Simulation summary

At the DLPNO-CCSD(T)/CBS//B3LYP-D4 plus ωB97M-V/SMD solvation level, the aqueous cleavage of the Si-O bond of Si(OH)3-OSiH3 (a cluster model of SiO2) by HF2⁻ (no further explicit waters, etchant at 1 mol/L, associative path) (remark: this method missed its lab check; with so few waters the separated reactants lie too high, so the etchant seems too reactive) shows a Gibbs energy change ΔG for forming the prereaction complex from the separated reactants at 25 °C of -7.0 kJ/mol, a relative Gibbs energy of TS1 (Si-F formation, 25 °C, separated reactants taken as zero) of 25.0 kJ/mol, a Gibbs free energy change for forming the intermediate adduct from the separated reactants at 25 °C of 10.5 kJ/mol, a free-energy change from the separated reactants to the second transition state (Si–O bond scission accompanied by hydrogen transfer) at 25 °C of 28.8 kJ/mol and a Gibbs free energy of the product complex relative to the separated reactants at 25 °C of -19.6 kJ/mol. According to HSE06, Ti_{Ta} in anosovite-type Ta3N5 (Wyckoff 4c, CN = 6 (N), d_avg = 2.08 Å) (remark: this method missed its lab check) has a highest stable charge state of 3 e and a minimum stable charge state of -1 e. According to ωB97M-V/SMD//B3LYP-D4, the GeH(GeH3)2-GeH3 + HF reaction in water (Ge-Ge cleavage, Ge cluster model) (3 extra explicit H2O, [etchant] = 1 M, direct route, no adduct) (remark: this method missed its lab check) has a Gibbs energy change ΔG for forming the prereaction complex from the separated reactants at 25 °C of 27.0 kJ/mol, a relative free energy of the TS (Ge-F formation, Ge-Ge cleavage and 4 H transfers, separated reactants = 0, 25 °C) of 164.5 kJ/mol and a Gibbs free energy of the product complex relative to the separated reactants at 25 °C of 38.5 kJ/mol. According to r2SCAN+rVV10, a free-standing ZrO2 slab (parent phase: tetragonal P42/nmc, orientation: (112), cation layers: 8) (NH3 adsorbed on both surfaces at 1 per 37 Å² each, indexed to lattice parameters 3.6, 3.6 and 5.2 Å) (remark: not checked against measurements) has a bulk energy difference ΔE, parent phase minus monoclinic (P21/c) phase of 60.9 meV per cation. At the r2SCAN level, Ru in the Σ5 (001) twist grain boundary of BCC Mo (solute at the most compressed Mo site of the GB, 1 atom per 0.99 nm²) (remark: this method missed its lab check) shows a dopant or impurity segregation energy, bulk Mo substitutional site as zero (negative if trapped) of -0.75 eV. At the rev-vdW-DF2 level, an adlayer of CH3C on Sc/Si-terminated ScSi(010) (axes c < a < b) (1.16 nm² cell) shows a work function at a coverage of 8.6 per nm² of 2.98 eV and a q_Bader per adsorbate (average, 8.6 nm⁻²) of -1.70 e. At the ωB97M-V/SMD//B3LYP-D4 level, the oxidative attack of CH3C(O)OOH on the Ge–H bond of the SiGe model cluster GeH(SiH3)2-H in aqueous solution (3 extra explicit waters, c(etchant) = 1 mol/L, oxidation in one step) (remark: this method missed its lab check; B3LYP-D4 and ωB97M-V disagree, so the saddle may be misplaced; probably too high, as this functional overestimates saddles with a long O-O bond; ωB97M-V's barriers for Ge and SiGe are far above those from measured etch rates) shows a ΔG‡ at 25 °C (maximum rise in G from the reactants or any prior minimum) of 131.8 kJ/mol, a lg(k/s⁻¹) per bond from Eyring theory at 25 °C and c(etchant) = 1 mol/L of -10.3 and a log10 of the bimolecular Eyring rate constant per bond (L mol⁻¹ s⁻¹, 25 °C, dilute limit) of -10.3. According to r2SCAN+rVV10, the etch step (*Si)2(*SiH)SiH + HCl(g) → (*Si)2SiHCl + *SiH2 (HCl breaking the Si-Si dimer bond; doped with P; P in place of a subsurface Si, two bonds from the site) on (100) silicon with a 2×1 dimer reconstruction and every dimer atom singly H-terminated (periodic slab with a lateral area of 1.18 nm²) has a Si-Cl distance at the transition state (a bond that the reaction forms) of 3.09 Å, a Si-H distance at the transition state (a bond that the reaction forms) of 1.71 Å, a chlorine–hydrogen separation in the transition state for the bond that breaks of 1.63 Å, a scissile Si–Si bond length in the transition-state geometry of 3.16 Å and a TS imaginary frequency (lower bound) of 576 cm-1. According to r2SCAN-D4//PBE0-D3(BJ), the gas-phase reaction Ti(CH3CH(CH3)O)4 → Ti(CH3CH(CH3)O)3(CH3CHO) + CH3 (remark: not checked against measurements) has a heat of reaction, ΔH, at 298 K of 309.1 kJ/mol. At the r2SCAN level, Co substituting for Si at the Σ5 (310)[001] symmetric tilt grain boundary in fluorite CoSi2 (substituting on the most open Si site, one antisite atom per 0.89 nm²) (remark: not checked against measurements) shows a bulk-to-segregation-site energy difference for the solute, substitutional in bulk CoSi2 as reference (negative = exothermic segregation) of -1.01 eV. At the scalar-relativistic Hartree-Fock level, a two-atom system of uncharged Ni and Ga in free space (lowest potential curve found, separated-atom asymptote set to zero) (remark: not checked against measurements) shows an interaction energy ΔE_int at 0.6 Å of 735.3 eV, an interaction energy ΔE_int at 0.7 Å of 435.8 eV, an interaction energy ΔE_int at 0.8 Å of 262.0 eV, an interaction energy ΔE_int at 0.9 Å of 158.5 eV, an interaction energy ΔE_int at 1 Å of 98.73 eV and an interaction energy ΔE_int at 1.1 Å of 61.22 eV. At the r2SCAN+rVV10 level, single Zr atom on freestanding pristine monolayer ZrS2 in the 1T phase (adsorbed state, relaxed) (remark: this method missed its lab check) shows a normal distance to the central plane of the 2D layer of 2.47 Å. At the r2SCAN+rVV10 level, the reaction [C2H3O2]* + MoCl5 → Cl* + [C2H3O2]MoCl4* at a full inhibitor layer of acetic acid (bound by AcOH + OH* → C2H3O2* + H2O; 5.4 per nm²) on amorphous Al2O3 with 7.2×10¹⁴ OH/cm² (lateral cell area: 1.11 nm²) (remark: not checked against measurements; an unconfirmed saddle; one patch of a glass that a learned potential made; other bonds change too; the reference layer relaxed to a lower form; the slab has a lower form) shows a transition-state energy relative to the separated reactants of 0.96 eV and a reaction barrier from the adsorbed state of 2.25 eV. At the harmonic transition-state theory on r2SCAN+rVV10//rev-vdW-DF2 level, the reaction CH2CH(CH2)OH* → CH2C(CH2)OH* + H* on Ir(111) (remark: the same calculation in rev-vdW-DF2 missed its lab check on barriers) shows a log10 k_f(200 °C) in s⁻¹ of 8.3, a log10 k_f(300 °C) in s⁻¹ of 9.2, a log10 k_f(400 °C) in s⁻¹ of 9.9 and a log10 k_b (s⁻¹ per site, unit coverages) at 300 °C of 5.0. According to r2SCAN, S_{F} in α-CaF2 has a local magnetic moment on the S atom in charge state +2, within its PAW sphere of 0.50 Bohr magnetons and a local magnetic moment on the S atom in charge state 0, within its PAW sphere of 0.51 Bohr magnetons. According to PBEsol ΔSCF on r2SCAN+rVV10 geometries, a Cl atom (bonded to Mo) of intact adsorbed MoO2Cl2 on bare Ge(100) in the p(2×2) buckled-dimer reconstruction (coverage 0.78 × 10¹⁴ cm⁻²) (remark: not checked against measurements; less sure, as electrons probably drifted into a level that the hole pulls down) has a ΔE_B(Cl 2p3/2) relative to Mo-bonded Cl in MoO2Cl2 gas of -3.26 eV. According to rev-vdW-DF2//r2SCAN+rVV10, the reaction O-H* + HfCl4 → O-HfCl3* + HCl (first ligand exchange) on β-Si3N4(0001) with 6.0 surface OH and 6.0 surface NH species per square nanometre (1.50 nm² slab cell) (remark: not checked against measurements) has an adsorption energy before reaction (negative if bound) of -0.81 eV, a reaction energy ΔE, separated reactants → separated products of 0.43 eV, a best-site reaction energy including product desorption, from separated reactants to separated products (best of the sites found) of -0.03 eV, a product-complex energy relative to the separated reactants (products adsorbed, not yet desorbed) of 0.08 eV and a ΔE_des of the gaseous product of 0.35 eV. According to B2GP-PLYP-D3(BJ)//ωB97X-D3(BJ), the gas-phase dissociative ionization e⁻ + RhCp(CO)(N2) → RhCp(N2)⁺ + CO + 2 e⁻ (remark: not checked against measurements) has a thermochemical threshold E_th(0 K) of 8.95 eV. At the rev-vdW-DF2 level, BCl adsorbed on the Ru(0001) surface precovered with 23.6 × 10^14 B atoms/cm² (simulation cell of 1.02 nm² in the surface plane) (remark: the surface itself rearranges; the layer has a lower arrangement that the search missed; the search may have missed a lower arrangement of the layer) shows a net charge of the adsorbed species by Bader analysis of -0.01 e, a ΔWF on adsorption of 0.27 eV and a highest adsorbate normal-mode frequency (harmonic approximation) of 956 cm-1. According to r2SCAN-D4//ωB97X-D3(BJ), the gas-phase dissociative ionization e⁻ + PdCp(allyl) → Pd(allyl) + Cp⁺ + 2 e⁻ (remark: not checked against measurements) has a thermochemical threshold E_th(0 K) of 11.44 eV. According to rev-vdW-DF2//r2SCAN+rVV10, the reaction CH3O3S* + H* → MeSO3H at a full inhibitor layer of methanesulfonic acid (bound by MeSO3H + OH* → CH3SO3* + H2O; 4.2 per nm²) on amorphous HfO2 with 6.7 OH per nm² (1.19 nm² cell) (remark: r2SCAN+rVV10 missed its lab check on layers' densities and losses; a higher saddle may lie on the way; one patch of a glass that a learned potential made) has a ΔE‡ of 1.15 eV. According to PBEsol (partly with r2SCAN force constants) + T-matrix and Boltzmann transport, As on Ga's site in zinc-blende GaP in F-43m (neutral, 1e20 defects/cm³) (remark: the same calculation in r2SCAN missed its lab check; from a small supercell, whose images affect the defect strongly; the force constants are rough) has a phonon thermal conductivity k_ph at 300 K for a Casimir length of 20 nm of 5.93 W/(m K), a phonon thermal conductivity k_ph at 300 K for a Casimir length of 100 nm of 11.2 W/(m K) and a phonon thermal conductivity k_ph at 300 K for a Casimir length of 1000 nm of 17.1 W/(m K). According to TASK on r2SCAN geometries, 3C-SiC (F-43m) at a substitutional Sb doping level of 7.6×10²⁰/cm³ (1.56% of C sites) (neutral dopants in a periodic supercell, undoped r2SCAN lattice parameters, without SOC) (remark: not checked against measurements) has a Fermi velocity relative to that of the undoped band, corrected for supercell zone folding of 1.01, a Bloch character of the unfolded band at the Fermi energy of 82 %, a Sb character of the band at the Fermi surface of 3.5 % and a band weight on replaced host atom (undoped, at FS) of 0.4 %. At the HSE06 on r2SCAN geometries level, the metal atom (of those within 4 Å) whose 1s level changes most at interstitial H (charge +1) in InGaZnO4 in a low-density amorphous state at 5.24 g/cm³ (remark: such values missed their lab check; a learned potential made the glass; some sites include a lasting rearrangement of the glass) shows a magnitude of the ⁶⁷Zn quadrupole coupling constant C_Q, averaged over 14 sites where the metal is Zn of 33.1 MHz, a minimum magnitude of the ⁶⁷Zn quadrupolar coupling constant C_Q over 14 sites where that atom is Zn of 13.3 MHz, a highest absolute value of C_Q(⁶⁷Zn) across 14 Zn-occupied sites of 51.3 MHz, a ⁶⁷Zn NQCC (C_Q) magnitude scatter (1σ, N = 14 Zn sites) of 11.9 MHz, a size of the quadrupole coupling C_Q of ⁶⁷Zn (mean over the 4 sites where it's bonded to 3 O) of 49.1 MHz and a size of the quadrupole coupling C_Q of ⁶⁷Zn (mean over the 10 sites where it's bonded to 4 O) of 26.7 MHz. At the harmonic transition-state theory on optB88-vdW//rev-vdW-DF2 level, the splitting of adsorbed CN into C and N adatoms on Si/Ti-terminated Ti5Si3(0001) (remark: the same calculation in rev-vdW-DF2 missed its lab check on barriers; the program warned about an electronic state) shows a log10 k_f(200 °C) in s⁻¹ of -2.8, a log10 k_f(300 °C) in s⁻¹ of 0.0 and a log10 k_f(400 °C) in s⁻¹ of 1.9. At the r2SCAN+rVV10//rev-vdW-DF2 level, CH2CHCH2 adlayer on the Al/Ni-terminated NiAl(110) surface (simulation cell of 0.94 nm² in the surface plane) (remark: not checked against measurements) shows an average formation energy per adsorbate at a coverage of 1.1 nm⁻², relative to gas-phase CH4 and H2 of 3.13 eV, an average formation energy per adsorbate at a coverage of 2.1 nm⁻², relative to gas-phase CH4 and H2 of 3.19 eV, an average formation energy per adsorbate at a coverage of 3.2 nm⁻², relative to gas-phase CH4 and H2 of 3.23 eV, an average formation energy per adsorbate at a coverage of 4.3 nm⁻², relative to gas-phase CH4 and H2 of 3.25 eV, an average formation energy per adsorbate at a coverage of 5.3 nm⁻², relative to gas-phase CH4 and H2 of 3.56 eV and an average formation energy per adsorbate at a coverage of 8.5 nm⁻², relative to gas-phase CH4 and H2 of 4.12 eV. At the HSE06 on r2SCAN geometries level, Se-substituted GaN (P63mc, N-site dopant fraction 6.25%, dopant concentration 2.7×10²¹ cm⁻³) (neutral dopants in a periodic supercell, undoped r2SCAN lattice parameters, without SOC) (remark: not checked against measurements; its carriers are neither clearly free nor bound; the conduction band edge is ill-defined) shows an energy of the lowest split conduction-band-edge level in the doped crystal relative to the undoped edge of -0.657 eV, a spectral weight of the lowest CBM-derived level of 62 %, a shift of the second-lowest split CBM level upon doping of 0.988 eV and an unfolding weight of the second CBM sublevel in order of increasing energy of 30 %. At the r2SCAN level, interstitial hydrogen in amorphous indium gallium zinc oxide (In:Ga:Zn = 1:1:2) (charge: -1, species: hydroxyl, metal neighbors of O: Zn 2.05 Å, In 2.24 Å, Zn 2.24 Å, H to next O: 2.28 Å) (remark: a learned potential made the glass; this method's wavenumbers just missed their lab check) shows a harmonic wavenumber of the O–H stretching mode of 3639 cm-1, an oxygen–hydrogen bond length of 0.972 Å and a Bader charge of H of 0.57 e. At the r2SCAN-D4//ωB97X-D3(BJ) level, the gas-phase DEA reaction SiCl3(NH2) + e⁻ → SiCl2(NH2) + Cl⁻ (remark: not checked against measurements) shows a thermochemical threshold E_th(0 K) of 1.04 eV. According to a collision-limit estimate on r2SCAN-D4//PBE0-D3(BJ), the gas-phase reaction Fe(guan)2 → Fe(guan) + guan (guan: N,N'-diisopropyl-2-dimethylamidoguanidinato) (remark: not checked against measurements; a ground state's spin is unsure) has an upper bound on log10(k∞/s⁻¹) at 200 °C of -22.4, an upper bound on log10(k∞/s⁻¹) at 300 °C of -14.7 and an upper bound on log10(k∞/s⁻¹) at 400 °C of -9.3. At the LAK + Boltzmann transport with a constant relaxation time level, SnNbS2 in P63/mmc (r2SCAN structure) (remark: the same calculation in r2SCAN missed its lab check on Hall coefficients for a constant mean free path; the mean Hall coefficient's sign depends on the scattering that is assumed; so anisotropic that a polycrystal's value can lie far from the mean) shows an ordinary low-field Hall coefficient R_H for B ∥ a at 295 K (negative for electrons) of 1.58 ×10⁻¹⁰ m³/C, an ordinary Hall resistivity per unit field ρ_H/B at 295 K for weak B along c (negative for electron-like conduction) of -0.678 ×10⁻¹⁰ m³/C and a direction-averaged ordinary low-field Hall coefficient R_H at 295 K (negative for electrons) of 0.830 ×10⁻¹⁰ m³/C. According to ωB97M-V//r2SCAN+rVV10, the reaction O-H* + Ru(EtCp)2 → O-Ru(EtCp)* + EtCpH (Ru(EtCp)2 = bis(ethylcyclopentadienyl)ruthenium) at a full inhibitor layer of butylphosphonic acid (bound by BuPO3H2 + OH* → PC4H10O3* + H2O; 4.7 per nm²), less one molecule per cell, on amorphous Ta2O5 with 4.7×10¹⁴ OH/cm² (lateral cell area: 1.27 nm²) (remark: not checked against measurements; one patch of a glass that a learned potential made; the reference layer relaxed to a lower form; the slab has a lower form) has an energy change of reaction from isolated reactants to adsorbed products of 1.43 eV.